Computed values

r2SCAN+rVV10 run on Ru self-diffusion along the coincidence interface of Ru(0001) with two sheets of graphene, 13 surface cells on 16 of graphene, rotated 13.9°, with graphene strained by -1% and -1% (remark: the same calculation in r2SCAN missed its lab check; an idealized interface) finished: activation energy for Ru self-interstitial migration along [2-1-10] = 1.30 eV, activation energy for Ru self-interstitial migration along [01-10] = 1.30 eV